First-principles data

| Crystal | Space group | Case | Theory | Remark | Relaxation volume at charge +2, Fermi level at the top of the valence band [Å³] | Charge-state +2 relaxation volume, Fermi level pinned to the conduction band edge [Å³] |
|---|---|---|---|---|---|---|
| rutile SnO2 | #136 | Mn interstitial (Mn(i)), in the lowest-energy configuration along its migration path | DD-r²SCAN | not checked against measurements | 11.0 | 28.3 |